First-principles data

Compound & Symmetry & Case & measured & Functional & Remark & Conduction-band effective mass [mₑ] \\
\hline
cubic rubidium sulphide & - & - & - & optB88-vdW & - & 0.32 \\
In$_{2}$AlGaSe$_{2}$Te$_{2}$ & Pm & - & - & PBE+D3(BJ) & doubtful: the gap is so narrow that the bands may be inverted & 0.07 \\
Ca$_{2}$Cd$_{2}$SbAsI$_{2}$ & Fmm2 & - & - & MS2 & - & 0.22 \\
SnGe$_{5}$C$_{6}$ & Cm & - & - & GFN1-xTB (tight binding) & - & 0.43 \\
Al2PAs & R3m & - & - & DFT-r2SCAN & - & 0.32 \\
3R-tungsten disulphide & - & 2D sheet, thickness 1 layer & - & DFT-PBEsol & - & 0.31 \\
KTaO3 & R-3 & - & KTaO3 (perovskite, Pm-3m): electron mass 0.8 m_e (density-of-states, Seebeck coefficient) & rSCAN & - & 2.45 \\
Li$_{4}$SSe & R$\bar{3}$m & - & - & revTPSS & - & 0.38 \\
Mo$_{2}$S$_{3}$Te & Cm & - & - & GLLB-SC & - & 0.63 \\
SnGeS2 & Pmc21 & sheet, 4 layers & - & DFT (LDA) & - & 0.55 \\
MgCdZn$_{2}$O$_{4}$ & Amm2 & - & - & DFT-PBEsol & - & 0.18 \\
Bi$_{3}$SbSeTe$_{5}$ & Cm & 2D sheet, N = 2 layers & - & r²SCAN+D3(BJ) & - & 0.12 \\
MoSeTe & P6$_{3}$mc & 2D sheet, N = 2 layers & - & rev-vdW-DF2 & doubtful & 0.65 \\
K2NaAlAsP & Ima2 & - & - & DFT-PBE & - & 0.18 \\
molybdic oxide-II & P2$_{1}$/m & 2D sheet, N = 2 layers & - & vdW-DF2 & - & 0.72 \\
LiBiCl$_{4}$ & C2/m & - & - & r²SCAN+D3(BJ) & doubtful & 0.77 \\
FeAs$_{4}$ & C2/c & - & - & LDA+U & - & 0.47 \\
lead tetrafluoride & I4/mmm & 2D sheet, N = 2 layers & - & r²SCAN+D3(BJ) & - & 0.83 \\
In2Ga2BAlAs6 & Cm & - & - & DFT-r2SCAN & doubtful & 0.35 \\
Ba3SrF8 & Pm-3m & - & - & DFT-PBEsol & - & 0.63 \\
α-germanium monosulfide & - & - & - & rVV10 & doubtful & 0.32 \\
Mg2Cd2S2TeSe & Pm & - & - & PW91 & - & 0.17 \\
BaCaSn$_{2}$O$_{6}$ & Fm$\bar{3}$m & - & - & DFT-PBEsol & - & 0.19 \\
Mg$_{4}$SiGe$_{3}$N$_{8}$ & P1 & - & - & mBJ & - & 0.33 \\